1. Mo5B2P (I4/mcm, no. 140), Ta_{Mo} (site 3 of 3), doped with 5% tantalum: HSE06 electronic density of states near the Fermi level (within about 0.4 eV) 0.491 states/eV per atom
2. τ-manganese aluminum (P4/mmm, no. 123), Nb_{Al}, doped with 12.5% niobium: r2SCAN electronic density of states near the Fermi level (within about 0.4 eV) 0.552 states/eV per atom, spin polarization ratio near the Fermi energy -33.36 %, total magnetic moment per cell 24.65 μB, maximum spin magnetic moment on a single atom 3.382 μB